First-principles data

DFT-PBEsol run on clean Si(001)-2×1, band of the symmetric Si-Cl stretch of Cl bonded to Si (one mode per cell) at the reacting site after the step SiH2Cl2(g) → SiHCl2* + H* (at neighbouring atoms of two dimers in one row (bare Ge and bare Ge)), 2.4 nm² cell (remark: the product may have lower forms) finished: bond length averaged over the stretching bonds = 2.059 Å
rev-vdW-DF2 run on amorphous SiO₂ with 4.1 OH/nm², band of the Si-O stretch of OH bonded to Si (mixed with the motion of the slab's own bonds; one mode per cell) at the reacting site after the step O-H* + (O)2HfCl2* → (O)3HfCl* + HCl (earlier: HfCl4 binds at O-H and loses Cl as HCl, then the grafted group loses Cl as HCl to another O-H), 1.5 nm² cell (remark: one small patch, and a learned potential made the glass; the product may have lower forms) finished: bond length averaged over the stretching bonds = 1.636 Å